[DFT (PBEsol)] HfZr3NbN5 (space group No. 107), point defect Hf(Zr)[0] (site 3 of 3), supercell size: 50 atoms, reference: pure elements (remark: doubtful: the cells may differ in a second way, such as a distortion that only some of them made, so their differences needn't come from the stated change): defect formation energy = -0.15 eV
[r2SCAN meta-GGA] LaGaSe2 (space group No. 26), point defect v(La)[0], supercell size: 32 atoms, reference: pure elements: defect formation energy = 6.25 eV
[r²SCAN+D3(BJ)] La6PtZn5 (space group No. 12), point defect Zn(i)[0], supercell size: 36 atoms, reference: pure elements: defect formation energy = 0.49 eV
[r2SCAN meta-GGA] SrY3Zn4 (space group No. 123), point defect v(Y)[0] (site 3 of 3), supercell size: 32 atoms, reference: pure elements: defect formation energy = 2.24 eV
[DFT (PBEsol)] CrSnO2 (space group No. 194), point defect v(Sn)[0], supercell size: 32 atoms, reference: pure elements: defect formation energy = 0.53 eV
[r2SCAN meta-GGA] InGa6P3As4 (space group No. 1), point defect P(As)[0] (site 4 of 4), supercell size: 28 atoms, reference: pure elements: defect formation energy = -0.10 eV
[PET-OMAD-S (machine-learned potential)] Cd6SSe4Te (space group No. 8), point defect H(i)[0], supercell size: 36 atoms, reference: pure elements: defect formation energy = 0.86 eV
[r²SCAN+rVV10] W2Mo2STe7 (space group No. 1), point defect H(i)[0], supercell size: 24 atoms, reference: pure elements: defect formation energy = 0.58 eV
[HSE06 hybrid DFT] Pb4S3Se (space group No. 65), point defect Se(Pb)[0] (site 3 of 4), supercell size: 32 atoms, reference: pure elements (remark: doubtful: it includes the strain energy of another functional's geometry): defect formation energy = 2.31 eV
[BLYP] TaW4N5 (space group No. 8), point defect O(i)[0], supercell size: 30 atoms, reference: pure elements (remark: doubtful: it includes the strain energy of another functional's geometry): defect formation energy = 4.55 eV
[HSE06 hybrid DFT] MnCr2WO8 (space group Cmmm), neutral O vacancy (next to 1 Cr, 1 Mn and 1 W), 24-atom cell, from the pure elements (remark: not the ground state; doubtful: it includes the strain energy of another functional's geometry): defect formation energy = 2.55 eV
[SevenNet-l3i5 (machine-learned potential)] Sc4AgAl3 (space group Pmmm), neutral Sc-on-Al antisite (site 1 of 2), 32-atom cell, from the pure elements: defect formation energy = 0.88 eV
[HSE06 hybrid DFT] TaNbCu3Al3 (space group P4mm), neutral Cu vacancy (next to 4 Al, 4 Cu and 4 Nb), 32-atom cell, from the pure elements (remark: doubtful: it includes the strain energy of another functional's geometry): defect formation energy = 1.36 eV
[HSE06 hybrid DFT] Zn6S4SeTe (space group Cm), neutral S vacancy (site 2 of 4), 36-atom cell, from the pure elements (remark: doubtful: it includes the strain energy of another functional's geometry): defect formation energy = 4.04 eV
[SevenNet-0 (machine-learned potential)] Ag2Cr3TaS8 (space group No. 10), point defect v(Cr)[0] (site 1 of 2), supercell size: 28 atoms, reference: pure elements (remark: not the ground state): defect formation energy = 2.75 eV
[r²SCAN+D3(BJ)-ATM] V2MoSi (space group No. 131), point defect Si(V)[0], supercell size: 32 atoms, reference: pure elements (remark: doubtful: it includes the strain energy of another functional's geometry): defect formation energy = 1.07 eV
[optB88-vdW] Sc4PdZnAl2 (space group No. 166), point defect v(Al)[0], supercell size: 32 atoms, reference: pure elements (remark: doubtful: it includes the strain energy of another functional's geometry): defect formation energy = 1.52 eV
[DFT (PBEsol)] RuAl6Si2 (space group No. 157), point defect Al(Si)[0], supercell size: 27 atoms, reference: pure elements: defect formation energy = 0.54 eV
[HSE06 hybrid DFT] Cr2Ir (space group No. 227), point defect v(Ir)[0], in the iridium-rich limit, using a cell of 24 atoms (remark: doubtful: it includes the strain energy of another functional's geometry): defect formation energy = 4.57 eV
[HSE06 hybrid DFT] Y6PAs5 (space group C2/m), neutral As vacancy (site 3 of 3), 36-atom cell, from the pure elements (remark: doubtful: it includes the strain energy of another functional's geometry): defect formation energy = 3.53 eV
[r²SCAN+SOC] Sr2InAs2 (space group No. 9), point defect H(i)[0], supercell size: 30 atoms, reference: pure elements (remark: doubtful: it includes the strain energy of another functional's geometry): defect formation energy = -0.30 eV
[r2SCAN meta-GGA] Sc3Ru2Ir (space group No. 123), point defect v(Ru)[0], supercell size: 24 atoms, reference: pure elements (remark: doubtful): defect formation energy = 1.00 eV
[DFT (PBEsol)] Rh5GaS8 (space group No. 119), point defect v(Rh)[0] (4-fold site), supercell size: 28 atoms, reference: pure elements: defect formation energy = 0.37 eV
[PET-OMat-S+D3(BJ) (machine-learned potential)] WZ AlAs, point defect Li(i)[0], in the arsenic-rich limit, using a cell of 48 atoms: defect formation energy = -0.38 eV